Calculated properties

Within B3LYP-D4/C-PCM with 12 explicit outer waters, the uncharged aqueous species [Bi(HO2)2(H2O2)(OH)(H2O)] (square pyramidal, singlet, ligand bound by 2 O and 1 OH, protonated at O ×3 and coordinated O; ligand, in any protonation state: peroxide) is found to have a Bi–O(ligand) distance (mean) of 2.218 Å, a mean bond length from Bi to the ligand's OH of 2.866 Å, a Bi–O(H) bond length (avg.) of 2.157 Å, a mean Bi–O(H2O) bond length of 2.670 Å, a count of donated hydrogen bonds to outer-sphere water of 5 and a no. of H-bonds accepted from outer H₂O of 6.